1. monoclinic HfZrTi<sub>2</sub>O<sub>8</sub> in P2, No. 3: SevenNet-0 (machine-learned potential) formation energy per atom -3.26 eV/atom
2. ZrSiGeO6 in P2: DFT (PBE) mean separation ⟨d⟩ between silicon and its 4 closest neighbors 1.642 Å, mean separation ⟨d⟩ between germanium and its 4 closest neighbors 1.765 Å
3. trigonal InGaSe<sub>2</sub> in P-3m1, No. 164, 2D form, number of layers: 3: PBE+D3(BJ) mean nearest-neighbour distance 2.571 Å, thickness t measured between outermost atomic centres 21.52 Å, mean interlayer spacing ⟨d⟩ 8.196 Å
4. Mg2SO in P4/mmm, (110) surface, 4.9 Å film: PBE0@PBE calculated direct band gap 5.171 eV
5. rhombohedral BaPbS<sub>2</sub> in R-3m, No. 166: rVV10 (remark: doubtful) reciprocal of the direction-averaged inverse hole effective mass 0.367 mₑ
6. monoclinic W<sub>6</sub>Mo in C2/m, No. 12, neutral W-site vacancy (next to 1 Mo and 7 W), 28-atom supercell: DFT (r2SCAN) density of electronic states g(E) within roughly 0.4 eV on either side of the Fermi level 0.456 states/eV per atom
7. Ti4AlN5 in R-3m: DFT (PBE) cell length a 2.979 Å, unit-cell parameter c 36.70 Å
8. tetragonal HfTi<sub>3</sub>N<sub>4</sub> in P4/mmm, No. 123, C-on-N substitution (next to 6 Ti), dopant: C, 12.5%: DFT (r2SCAN) density of electronic states g(E) within roughly 0.4 eV on either side of the Fermi level 0.371 states/eV per atom
9. AlB2-type molybdenum diboride, neutral B-site vacancy, 24-atom supercell: DFT (r2SCAN) density of electronic states g(E) within roughly 0.4 eV on either side of the Fermi level 0.435 states/eV per atom
10. monoclinic BaSrPd<sub>4</sub>As<sub>4</sub> in C2/m, No. 12, neutral As-site vacancy (site 1 of 2), 30-atom supercell: DFT (r2SCAN) density of electronic states g(E) within roughly 0.4 eV on either side of the Fermi level 0.443 states/eV per atom
11. monoclinic AgPt<sub>3</sub>Au<sub>2</sub> in C2, No. 5: DFT (r2SCAN) density of electronic states g(E) within roughly 0.2 eV on either side of the Fermi level 0.616 states/eV per atom
12. rhombohedral Mg<sub>5</sub>S<sub>3</sub>Se<sub>2</sub>(11-20) surface in R3m, No. 160, 8.2 Å thin film: PBE+D3(BJ) ionization potential (IP) 6.23 eV